Simulation summary

Crystal & Space group & Theory & Result \\
\hline
monoclinic Br₂Se₂Zr & #12 & HSE06+D3 & unit cell dimension a 6.782 Å; b 12.42 Å; cell parameter along the c axis 7.214 Å \\
Zr2Ta2Rh & I4/mmm & r2SCAN & unit cell dimension a 3.333 Å; cell parameter along the c axis 16.83 Å; mass density 11.50 g/cm3; mean nearest-neighbor separation 2.838 Å; minimum interatomic distance 2.804 Å \\